Calculated properties

- SiO2 in P6322: r²SCAN shifted to the HSE06 gap direct absorption onset at α = 1 μm⁻¹ 9.16 eV, calculated energy difference ΔE (absorption onset minus band gap) 1.85 eV, direct absorption onset at α = 10 μm⁻¹ 9.55 eV, direct-transition absorption coefficient α(589 nm) 0.00 per μm, ideal solar cell efficiency for a 0.5 μm thick absorber with direct absorption only 0.0 %